DFT results

Q: What does r2SCAN meta-GGA give for the V_Cd^× defect (site 4 of 4) in Cd4Hg2S5Se in P3m1 (36-site supercell) (remark: doubtful: the moment doesn't fit the electron count, so bands are partly filled on this k-mesh)?
A: The total spin magnetic moment of the cell is 0.987 μ_B and the maximum site-projected spin moment is 0.145 μ_B.

Task: estimate the MS2 result for the H_i^× defect in CsLiCdO2 (cesium lithium cadmium oxide) in C2/m (30-site supercell) (remark: doubtful).
Answer: total spin magnetic moment of the cell 0.185 μ_B and maximum site-projected spin moment 0.012 μ_B

Q: What does DD-r2SCANH give for the Al_P^× defect (site 1 of 3) in Ga6Al2P3As5 in Pm (32-site supercell) (remark: doubtful: the k-mesh, or the interpolation on it, may be too coarse)?
A: The total spin magnetic moment of the cell is 0.000 μ_B and the maximum site-projected spin moment is 0.000 μ_B.

Q: What does MS0 give for the Zr_Y defect in YTlSeTe in R3m (1 out of 7)?
A: The total spin magnetic moment of the cell is 1 μ_B and the maximum site-projected spin moment is 0.547 μ_B.

Task: estimate the AM05 result for the H_i^× defect in MgCdSSe in P3m1 (48-site supercell) (remark: doubtful: the moment doesn't fit the electron count, so bands are partly filled on this k-mesh).
Answer: total spin magnetic moment of the cell 0.778 μ_B and maximum site-projected spin moment 0.192 μ_B

Task: estimate the r2SCAN+D3(BJ)-ATM result for the Ir_Ge defect in wurtzite-stannite Cu2ZnGeS4 in Pmn21 (1 out of 4).
Answer: total spin magnetic moment of the cell 0.926 μ_B and maximum site-projected spin moment 0.342 μ_B

Q: What does rVV10 give for the Te_Sb^× defect in SbTeI in C2/m (36-site supercell) (remark: doubtful)?
A: The total spin magnetic moment of the cell is 0.243 μ_B and the maximum site-projected spin moment is 0.062 μ_B.

Q: What does HSE06 hybrid DFT give for the Ca_Ba defect (site 2 of 2) in Ba3ZrFe2O9 (barium zirconium iron oxide) in P-3m1 (1 out of 9)?
A: The total spin magnetic moment of the cell is 24 μ_B.

Q: What does DFT (PBEsol) give for Si substituting for Al in NaAlI4 in I-4 (1 in 8)?
A: The total spin magnetic moment of the cell is 1 μ_B and the maximum site-projected spin moment is 0.238 μ_B.

Q: What does DFT (PBEsol) give for the V_Co^× defect in Ti-Co-Pd compound Ti3CoPd2 in P4/mmm (24-site supercell) (remark: doubtful)?
A: The total spin magnetic moment of the cell is 1.265 μ_B.

Q: What does vdW-DF-cx give for the As_Se defect (site 2 of 3) in Cd5ZnSe5Te in P3 (1 out of 15) (remark: doubtful: the moment doesn't fit the electron count, so bands are partly filled on this k-mesh)?
A: The total spin magnetic moment of the cell is 0.500 μ_B and the maximum site-projected spin moment is 0.175 μ_B.

Task: estimate the r2SCAN+SOC result for Ga substituting for C in NaHCN2 in Pbcm (1 in 8).
Answer: total spin magnetic moment of the cell 0.999 μ_B, maximum site-projected spin moment 0.554 μ_B and maximum absolute m_orb over all atomic sites 0.000 μ_B

Task: estimate the HSE06 hybrid DFT result for the Cr_Zn defect in stannite Cu2ZnSiTe4 (1 out of 4).
Answer: total spin magnetic moment of the cell 4 μ_B and maximum site-projected spin moment 3.997 μ_B

Task: estimate the r2SCAN meta-GGA result for the Mg_U^× defect in double perovskite Ba2MgUO6 (40-site supercell).
Answer: total spin magnetic moment of the cell 0.001 μ_B and maximum site-projected spin moment 0.000 μ_B

Task: estimate the DFT-LDA result for the Hf_Lu defect in NaLuRuH6 (sodium lutetium ruthenium hydride) in F-43m (1 out of 4) (remark: doubtful).
Answer: total spin magnetic moment of the cell 0.203 μ_B and maximum site-projected spin moment 0.025 μ_B

Q: What does r2SCAN meta-GGA give for Ni substituting for Ga in zinc-blende GaSb in F-43m (1 in 16) (remark: doubtful: the moment doesn't fit the electron count, so bands are partly filled on this k-mesh)?
A: The total spin magnetic moment of the cell is 1.889 μ_B and the maximum site-projected spin moment is 0.900 μ_B.

Q: What does DFT (PBEsol) give for the Zr_Lu defect (site 3 of 4) in Sr3Lu4O9 (strontium lutetium oxide) in R3 (1 out of 8)?
A: The total spin magnetic moment of the cell is 1 μ_B and the maximum site-projected spin moment is 0.056 μ_B.

Q: What does DFT-LDA give for the Br_O defect (site 2 of 2) in Sc3AlO6 (scandium aluminum oxide) in R-3 (1 out of 24)?
A: The total spin magnetic moment of the cell is 1 μ_B and the maximum site-projected spin moment is 0.274 μ_B.

Task: estimate the r2SCAN+rVV10 result for the Cd_Si defect in beta-Y2Si2O7 (1 out of 6).
Answer: total spin magnetic moment of the cell 2 μ_B and maximum site-projected spin moment 0.789 μ_B

Task: estimate the PBEsol+SOC result for Rh substituting for Sn in rock-salt SnTe in Fm-3m (1 in 16) (remark: doubtful).
Answer: total spin magnetic moment of the cell 0.977 μ_B

Task: estimate the r2SCAN+rVV10 result for the Ca_La defect in tetragonal LaVO4 (1 out of 6).
Answer: total spin magnetic moment of the cell 1 μ_B and maximum site-projected spin moment 0.064 μ_B

Q: What does vdW-DF give for the H_O defect in ilmenite-type MgSiO3 (1 out of 42)?
A: The total spin magnetic moment of the cell is 1 μ_B and the maximum site-projected spin moment is 0.320 μ_B.

Q: What does r2SCAN meta-GGA give for V substituting for Sr in SrHfO3 in Pnma (1 in 8)?
A: The total spin magnetic moment of the cell is 3 μ_B and the maximum site-projected spin moment is 2.360 μ_B.

Q: What does r2SCAN+D4 give for the V_Ca^× defect in CaIn2O4 (calcium indium oxide) in Cmcm (28-site supercell)?
A: The total spin magnetic moment of the cell is 2 μ_B and the maximum site-projected spin moment is 0.583 μ_B.